bare W(110), reaction HfI4 → HfI4* (between the inhibitors) at a full inhibitor layer of (dimethylamino)trimethylsilane (bound by SiMe3(NMe2) → SiC5H14N* + ½ H2; 2.0 per nm²), 1.48 nm² cell, gas at 10 Pa
functional: transition-state theory on optB88-vdW//r2SCAN+rVV10
remark: not checked against measurements; from a constrained structure, not a true saddle; other bonds change too; the inhibitors move aside, over an unknown barrier; the top may be a constrained point on the way into the layer; with estimated vibrations
log10 kr (reverse reaction, kr in s⁻¹) at 250 °C: -5.1